Calculated properties

Crystal	Space group	System	Theory	Remark	Result
tetragonal KBa2SbO	P4/mmm	-	SCAN	-	volume 31 Å³/atom
orthorhombic ordered Ge0.25Si0.75O2	Pmmm	-	r²SCAN	-	formation energy -2.6 eV/atom
orthorhombic ordered Ga0.8Al0.2P0.8As0.2	Imm2	under biaxial strain of -1.6% in the (010) plane	GGA-PBEsol	without LO-TO splitting	highest zone-center phonon 456 cm-1
orthorhombic barium silicide	-	-3% [010] uniaxial strain	r²SCAN	-	energy relative to the unstrained cell 4.488 meV/atom; uniaxial stress, positive in tension -1.600 GPa